First-principles data

We ran PBEsol on ScGaWO6 (P-31c) and found that its lowest optical phonon at the zone centre (negative if imaginary) is 68.60 cm⁻¹, its mean electronic relative permittivity is 5.593, its long-wavelength refractive index (mean over directions) is 2.365 and its birefringence (extraordinary less ordinary index) is -0.166.